Calculated properties

Crystal  Symmetry  Case  Method  Result
Ni2In3  P-3m1, trigonal  -  hybrid DFT (HSE06)  DOS within ~0.4 eV of EF 0.261 states/eV per atom
U2AsN2  P-3m1, trigonal  Si replacing As (SiAs), dopant: Si, 25%  DFT (r2SCAN)  DOS within ~0.4 eV of EF 0.803 states/eV per atom; spin polarization around the Fermi energy 89.63 %; total spin moment per cell 11 μB; maximum site-projected spin moment 1.538 μB
A15 Mo3Pt  Pm-3n, cubic  -  SOGGA  DOS within ~0.4 eV of EF 0.945 states/eV per atom
Sc6O4N  C2, monoclinic  -  hybrid DFT (HSE06)  DOS within ~0.4 eV of EF 0.310 states/eV per atom; enthalpy of mixing ΔH_mix from the C2/m end members Sc6N5 and Sc6O5 -46.23 meV/atom
Hf2Zr3C2N3  R3m, rhombohedral  B replacing C (BC) (next to 3 Hf and 3 Zr), substitution level 1/8  DFT (r2SCAN)  DOS within ~0.4 eV of EF 0.219 states/eV per atom
Ag4Al3  R3, rhombohedral  neutral antisite Al on the Ag sublattice (AlAg) (site 1 of 2), supercell of 28 atoms  DFT (r2SCAN)  DOS within ~0.4 eV of EF 0.309 states/eV per atom
Sn5Se5S  C2/m, monoclinic  -  DFT (r2SCAN)  DOS within ~0.4 eV of EF 0.385 states/eV per atom
RuCo  P3m1, trigonal  Ir replacing Co (IrCo) (site 3 of 5), dopant: Ir, 20%  DFT (PBEsol)  DOS within ~0.4 eV of EF 1.076 states/eV per atom; spin polarization around the Fermi energy -5.92 %; total spin moment per cell 4.817 μB; maximum site-projected spin moment 1.461 μB